DFT results

Task: estimate the PBEsol result for AuIn3 (space group P63/mmc).
Answer: volume 23.3 Å³ per atom

Q: What does GFN1-xTB (tight binding) give for In2AlP2As (space group I-4m2)?
A: The shear modulus (Hill average) is 22.71 GPa, the Young's modulus (Hill average) is 61.08 GPa, the elastic constant C11 is 103.9 GPa, the elastic constant C12 is 40.78 GPa, the elastic constant C13 is 55.01 GPa and the elastic constant C33 is 81.29 GPa.